With r²SCAN, we obtain for HfGaB4 (Immm) (cell parameters taken from AlGaB4) a mean nearest-neighbour (NN) spacing of 1.968 Å and an avg. NN distance at the Hf site (12 neighbors) of 2.426 Å.
Calculations on Rh5Ge (C2/m) (+3% biaxial strain parallel to (001), zero out-of-plane strain) with r²SCAN yield a mean nearest-neighbour (NN) spacing of 2.704 Å, a shortest Ge nearest-neighbour distance of 2.696 Å and a maximum first-shell bond length around germanium of 2.791 Å.